Calculated properties

| formula | system | functional | remark | result |
|---|---|---|---|---|
| pristine Ru(0001) | reaction [C8H17S]* + HfCl4 → Cl* + [C8H17S]HfCl3 at a full inhibitor layer of 1-octanethiol (bound by OctSH → C8H17S* + ½ H2; 5.7 per nm²), 1.57 nm² supercell, gas pressure 10 Pa | transition-state theory on r²SCAN+rVV10 | not checked against measurements; from a constrained structure, not a true saddle; the top may be a constrained point on the way into the layer; with estimated vibrations | Arrhenius E_a of the reaction from the adsorbed state at 250 °C 3.02 eV; log10 of the prefactor of the reaction from the adsorbed state in s⁻¹ at 250 °C 12.4; log10 of the first-order rate constant for reaction of the adsorbed species, in s⁻¹, at 250 °C -16.7; log10 of the reaction probability per impingement at T = 250 °C -31.5 |
| TiN(111) surface with 1 ML of NH at the lattice positions of the next N layer | reaction Mo(CO)6 → Mo(CO)5* + CO, supercell area of 0.93 nm² | optB88-vdW//r²SCAN+rVV10 | not checked against measurements | adsorbed-product state energy with respect to the isolated reactants 0.28 eV; reaction energy between isolated reactants and isolated products 0.54 eV; product desorption energy 0.26 eV |
| amorphous HfO2 with 6.7×10¹⁴ OH/cm² | reaction HfCl4 → HfCl3* + Cl* at a full inhibitor layer of dichlorodimethylsilane (bound by SiMe2Cl2 + H* → SiC2H6Cl* + HCl; 3.3 per nm²), less one molecule per cell,, 1.19 nm² supercell, gas pressure 10 Pa | transition-state theory on r²SCAN+rVV10 | not checked against measurements; an unconfirmed saddle; one patch of a glass that a learned potential made; the product can fall back, so it assumes a further step that takes 1 s; with estimated vibrations | lg(r_net / s⁻¹) per site, competing pathways excluded, T = 150 °C -1.8; lg(r_net / s⁻¹) per site, competing pathways excluded, T = 250 °C -3.2; lg(r_net / s⁻¹) per site, competing pathways excluded, T = 350 °C -4.8 |
| pristine Cu(111) | reaction SiH2(NEt2)2 → C8H21N2Si* + H* (by C-H scission; SiH2(NEt2)2 = bis(diethylamino)silane) at a full inhibitor layer of butanethiol (bound by BuSH → C4H9S* + ½ H2; 6.1 per nm²), supercell area of 1.48 nm² | rev-vdW-DF2//r²SCAN+rVV10 | not checked against measurements; a surface atom is drawn up, over an unknown barrier; from a constrained structure, not a true saddle | ΔE‡ relative to the separated reactants 3.06 eV; activation barrier from the adsorbed state 3.50 eV; inhibitor-induced shift in transition-state energy (inhibited minus uninhibited surface, each at its best site) 3.28 eV |
| amorphous SiO2 with 4.1×10¹⁴ OH/cm² | reaction O-[C10H23Si]* + Ru(EtCp)2 → O-Ru(EtCp)* + [C10H23Si]EtCp (Ru(EtCp)2 = bis(ethylcyclopentadienyl)ruthenium) at a full inhibitor layer of (dimethylamino)dimethyl(octyl)silane (bound by SiMe2(nOct)(NMe2) + H* → SiC10H23* + C2H7N; 2.8 per nm²), less one molecule per cell,, 1.45 nm² supercell, gas pressure 10 Pa | transition-state theory on rev-vdW-DF2//r²SCAN+rVV10 | not checked against measurements; from a constrained structure, not a true saddle; one patch of a glass that a learned potential made; the final products' energy is unknown; the reference layer relaxed to a lower form; the slab has a lower form; with estimated vibrations | lg(r_net / s⁻¹) per site, competing pathways excluded, T = 150 °C -60.9; lg(r_net / s⁻¹) per site, competing pathways excluded, T = 250 °C -49.9; lg(r_net / s⁻¹) per site, competing pathways excluded, T = 350 °C -42.4 |
| pristine W(110) | reaction Hf(NMe2)4 → Hf(NMe2)3* + NMe2* (Hf(NMe2)4 = tetrakis(dimethylamido)hafnium) at a full inhibitor layer of (tert-butyl)(dimethylamino)dimethylsilane (bound by SiMe2(tBu)(NMe2) → SiC8H20N* + ½ H2; 2.0 per nm²), 1.48 nm² supercell, gas pressure 10 Pa | transition-state theory on rev-vdW-DF2//r²SCAN+rVV10 | not checked against measurements; a higher saddle may lie on the way; the inhibitors move aside, over an unknown barrier; the product can fall back, so it assumes a further step that takes 1 s; with estimated vibrations | lg(r_net / s⁻¹) per site, competing pathways excluded, T = 150 °C -40.5; lg(r_net / s⁻¹) per site, competing pathways excluded, T = 250 °C -36.1; lg(r_net / s⁻¹) per site, competing pathways excluded, T = 350 °C -33.5 |